Ge(111) terminated with one H per outermost Ge atom, etch step (*Ge)3GeBr + HF(g) → (*Ge)2GeBrF + *GeH (HF breaking the Ge-Ge back bond), cell area 1.25 nm²
functional: rev-vdW-DF2//r2SCAN+rVV10
remark: r2SCAN+rVV10 missed its lab check on barriers
E(TS) − E(adsorbed state): 2.17 eV
energy of the transition state relative to the isolated reactants: 1.90 eV
activation energy of the reverse reaction: 1.25 eV